{"formula": "fluorite-type In2Pt", "xc": "r2SCAN+rVV10", "ΔEf [eV atom⁻¹]": -0.59}